At the TASK level, an Al vacancy near the interface of SiO2 on polar Al0.25Ga0.75N surfaces (5.8 Å into the Al0.25Ga0.75N from interface 1, the metal face, (0001), of Al0.25Ga0.75N against SiO2, at a site bonded to 4 N) (remark: one site in one model; one charge is only metastable; the defect moves or rebonds away from this site; not converged with the cell's size; an unsure charge correction; the same calculation in HSE06 missed its lab check) shows a (+4/+3) charge transition level above the VBM of Al0.25Ga0.75N of -0.23 eV.
At the r2SCAN meta-GGA level, a (V_N + 2F) defect near the interface of Al2O3 with the Al0.25Ga0.75N(0001) substrate (1.5 Å into the Al0.25Ga0.75N from interface 1, the Ga face, (0001), of Al0.25Ga0.75N against Al2O3) (remark: one site in one model; one charge is only metastable; includes a wider rearrangement of the stack; the defect moves or rebonds away from this site; the same calculation in HSE06 missed its lab check) shows a (+2/+1) charge transition level above the VBM of Al0.25Ga0.75N of -0.72 eV.
According to TASK, the Ga_Si substitutional defect near the Si3N4/Al0.25Ga0.75N interface, polar-face model (4.0 Å into the amorphous Si3N4 from interface 1, the metal face, (0001), of Al0.25Ga0.75N against Si3N4, at a site bonded to 4 N) (remark: one site in one model; one charge is only metastable; the glass itself may hold the carrier; the same calculation in HSE06 missed its lab check) has a (0/-1) charge transition level above the VBM of Al0.25Ga0.75N of 0.55 eV.